First-principles data

1. free-standing (112) slab of tetragonal (P42/nmc) HfO2 with 8 cation layers, indexed on a 3.6 × 3.6 × 5.2 Å cell, with 1 HF taken up on each face per 36 Å² cell: r2SCAN+rVV10 (remark: not checked against measurements; it may have no barrier to the lower form; only metastable) effective coordination number in cation layer 1 (counted from the surface, mean of both faces) 5.6, effective coordination number in cation layer 2 (counted from the surface, mean of both faces) 6.1, effective coordination number in cation layer 3 (counted from the surface, mean of both faces) 7.2, effective coordination number in cation layer 4 (counted from the surface, mean of both faces) 6.4
2. a free-standing (001) film of 6 cation layers cut from monoclinic (P21/c) Hf0.5Zr0.5O2, Hf and Zr in alternate planes, with 3 H2O taken up on each face per 27 Å² cell: r2SCAN+rVV10 (remark: not checked against measurements; some molecules are loosely bound and turn easily; sensitive to the arrangement of H) effective coordination number in cation layer 1 (counted from the face with the higher vacuum level) 7.1, effective coordination number in cation layer 2 (counted from the face with the higher vacuum level) 6.7, effective coordination number in cation layer 3 (counted from the face with the higher vacuum level) 6.8, effective coordination number in cation layer 4 (counted from the face with the higher vacuum level) 6.8, effective coordination number in cation layer 5 (counted from the face with the higher vacuum level) 6.7, effective coordination number in cation layer 6 (counted from the face with the higher vacuum level) 6.4
3. free-standing wurtzite (P6_3mc) AlN(0001) slab with 6 cation layers, 2×2 cell, with 3 × (F⁻ added on the positive face and H⁺ added on the negative face) per 33 Å² cell: r2SCAN+rVV10 (remark: not checked against measurements) effective coordination number in cation layer 1 (counted from the polarization's positive face) 3.8, effective coordination number in cation layer 2 (counted from the polarization's positive face) 4.0, effective coordination number in cation layer 3 (counted from the polarization's positive face) 4.0, effective coordination number in cation layer 4 (counted from the polarization's positive face) 4.0, effective coordination number in cation layer 5 (counted from the polarization's positive face) 4.0, effective coordination number in cation layer 6 (counted from the polarization's positive face) 3.9
4. vacuum-separated ZrO2 (010) slab containing 2 cation planes and constructed from the non-centrosymmetric orthorhombic structure (space group Pca2_1), polar axis c, with 2 × (O replaced by 2 F) on each face per 27 Å² cell: r2SCAN+rVV10 (remark: not checked against measurements; the film left that phase as it relaxed, and what it became depends on the search) effective coordination number in cation layer 1 (counted from the surface, mean of both faces) 6.9